Au1 Cs1 S3 [C2/c, #15]
functional: r2SCAN+rVV10
NN S–S separation: 2.10 Å
d<sub>NN</sub>(Au–S): 2.29 Å
d<sub>NN</sub>(Cs–S): 3.46 Å

Al6 La1 Y2 [P6/mmm, #191]
functional: r²SCAN
NN Al–Al separation: 2.59 Å
d<sub>NN</sub>(Y–Al): 3.20 Å
d<sub>NN</sub>(La–Al): 3.23 Å

CsK2PuO5 [Immm]
functional: r²SCAN
d<sub>NN</sub>(Pu–O): 1.93 Å
d<sub>NN</sub>(K–O): 2.71 Å
d<sub>NN</sub>(Cs–O): 3.22 Å

Na6 Sb4 Tl1 [C2/c, #15]
functional: r2SCAN+rVV10
NN Tl–Tl separation: 2.92 Å
d<sub>NN</sub>(Tl–Sb): 2.94 Å
NN Sb–Sb separation: 2.99 Å
d<sub>NN</sub>(Na–Sb): 3.11 Å
d<sub>NN</sub>(Na–Tl): 3.14 Å

Rb4 S4 Sn1 [P-43n, #218]
functional: r2SCAN+rVV10
d<sub>NN</sub>(Sn–S): 2.39 Å
d<sub>NN</sub>(Rb–S): 3.29 Å

Eu1 I6 K2 Li1 [Fm-3m, #225]
functional: r2SCAN+rVV10
d<sub>NN</sub>(Li–I): 2.88 Å
d<sub>NN</sub>(Eu–I): 3.06 Å
d<sub>NN</sub>(K–I): 4.20 Å

Tl3AgTe2 [P21/c]
functional: r2SCAN+rVV10
d<sub>NN</sub>(Ag–Te): 2.83 Å
d<sub>NN</sub>(Tl–Te): 3.26 Å
d<sub>NN</sub>(Tl–Ag): 3.27 Å

Fe1 Mn1 Pt14 [Amm2, #38]
functional: r²SCAN
d<sub>NN</sub>(Fe–Pt): 2.69 Å
d<sub>NN</sub>(Mn–Pt): 2.70 Å
NN Pt–Pt separation: 2.73 Å

ThAs [Fm-3m]
functional: r2SCAN+rVV10
d<sub>NN</sub>(Th–As): 3.00 Å

La11 Ni4 Sn6 [C2/m, #12]
functional: r²SCAN
NN Ni–Ni separation: 2.44 Å
d<sub>NN</sub>(Ni–Sn): 2.74 Å
d<sub>NN</sub>(La–Ni): 2.84 Å
d<sub>NN</sub>(La–Sn): 3.25 Å

Ag2 In1 Sr4 [R-3m, #166]
functional: r²SCAN
d<sub>NN</sub>(Sr–Ag): 3.38 Å
d<sub>NN</sub>(Sr–In): 3.39 Å

Dy1 Li3 S6 Y2 [C2/m, #12]
functional: r²SCAN
d<sub>NN</sub>(Dy–S): 2.73 Å
d<sub>NN</sub>(Li–S): 2.73 Å
d<sub>NN</sub>(Y–S): 2.73 Å

Ca3Pd2Si2 [Pbcm]
functional: r²SCAN
d<sub>NN</sub>(Pd–Si): 2.51 Å
d<sub>NN</sub>(Ca–Si): 2.98 Å
d<sub>NN</sub>(Ca–Pd): 3.00 Å

Pa1 Rb2 Sc1 Se4 [P2/m, #10]
functional: r2SCAN+rVV10
d<sub>NN</sub>(Sc–Se): 2.78 Å
d<sub>NN</sub>(Pa–Se): 2.88 Å
d<sub>NN</sub>(Rb–Se): 3.32 Å

Ba3 P3 Sc1 [P2<sub>1</sub>/c, #14]
functional: r2SCAN+rVV10
d<sub>NN</sub>(Sc–P): 2.54 Å
d<sub>NN</sub>(Ba–P): 3.08 Å

Ni5Ge [C2/m]
functional: r²SCAN
NN Ni–Ni separation: 2.45 Å
d<sub>NN</sub>(Ni–Ge): 2.46 Å

Ba1 Cd1 Cs2 I6 [Fm-3m, #225]
functional: r2SCAN+rVV10
d<sub>NN</sub>(Cd–I): 2.95 Å
d<sub>NN</sub>(Ba–I): 3.31 Å
d<sub>NN</sub>(Cs–I): 4.43 Å

B4 Nb5 Ru10 Ti1 [P4/m, #83]
functional: r²SCAN
d<sub>NN</sub>(Ru–B): 2.16 Å
d<sub>NN</sub>(Ti–Ru): 2.60 Å
d<sub>NN</sub>(Nb–Ru): 2.62 Å
d<sub>NN</sub>(Nb–B): 2.66 Å

BaSnSiSe4 [P21/m]
functional: r2SCAN+rVV10
d<sub>NN</sub>(Si–Se): 2.26 Å
d<sub>NN</sub>(Sn–Se): 2.82 Å
d<sub>NN</sub>(Ba–Se): 3.26 Å

Na4 O8 Ru1 Sc3 [R-3m, #166]
functional: r²SCAN
d<sub>NN</sub>(Sc–O): 2.11 Å
d<sub>NN</sub>(Ru–O): 2.12 Å
d<sub>NN</sub>(Na–O): 2.39 Å

Ru1 Zn2 Zr3 [P4/mmm, #123]
functional: r²SCAN
d<sub>NN</sub>(Zr–Ru): 2.83 Å
d<sub>NN</sub>(Zr–Zn): 2.87 Å

Cu1 Sn3 Sr1 [I4mm, #107]
functional: r²SCAN
d<sub>NN</sub>(Cu–Sn): 2.57 Å
d<sub>NN</sub>(Sr–Sn): 3.57 Å

Ba1 Br8 Co2 Cs1 [P-1, #2]
functional: r2SCAN+U+rVV10
d<sub>NN</sub>(Co–Br): 2.39 Å
d<sub>NN</sub>(Ba–Br): 3.21 Å
d<sub>NN</sub>(Cs–Br): 3.66 Å

Pd8PtBi2 [Immm]
functional: r²SCAN
d<sub>NN</sub>(Pd–Pt): 2.74 Å
NN Pd–Pd separation: 2.75 Å
d<sub>NN</sub>(Pd–Bi): 2.77 Å

Ni1 O8 P2 Ti1 [P2<sub>1</sub>/m, #11]
functional: r2SCAN+U
d<sub>NN</sub>(P–O): 1.49 Å
d<sub>NN</sub>(Ti–O): 1.88 Å
d<sub>NN</sub>(Ni–O): 1.95 Å

Cu1 Pu1 S4 Sr1 [P2<sub>1</sub>/m, #11]
functional: r²SCAN
d<sub>NN</sub>(Cu–S): 2.25 Å
d<sub>NN</sub>(Pu–S): 2.71 Å
d<sub>NN</sub>(Sr–S): 2.94 Å

Ba1 Pd1 Sr3 [Pc, #7]
functional: r2SCAN+rVV10
d<sub>NN</sub>(Sr–Pd): 2.99 Å
d<sub>NN</sub>(Ba–Pd): 3.02 Å

KYGeSe3 [P21/m]
functional: r2SCAN+rVV10
d<sub>NN</sub>(Ge–Se): 2.45 Å
d<sub>NN</sub>(Y–Se): 2.82 Å
d<sub>NN</sub>(K–Se): 3.28 Å

Br6 Cs1 Ru1 Tl1 [P312, #149]
functional: r2SCAN+rVV10
d<sub>NN</sub>(Ru–Br): 2.50 Å
d<sub>NN</sub>(Tl–Br): 2.86 Å
d<sub>NN</sub>(Cs–Br): 3.55 Å

Cl6 Cu1 U1 [C2/m, #12]
functional: r2SCAN+U+rVV10
d<sub>NN</sub>(Cu–Cl): 2.47 Å
d<sub>NN</sub>(U–Cl): 2.51 Å

Cr3 Ga2 Mn1 [P4mm, #99]
functional: r²SCAN
NN Cr–Cr separation: 2.57 Å
d<sub>NN</sub>(Cr–Mn): 2.60 Å
d<sub>NN</sub>(Cr–Ga): 2.64 Å
d<sub>NN</sub>(Mn–Ga): 2.64 Å

Fe3 Ni1 Si4 [R3, #146]
functional: r²SCAN
d<sub>NN</sub>(Fe–Si): 2.26 Å
d<sub>NN</sub>(Ni–Si): 2.31 Å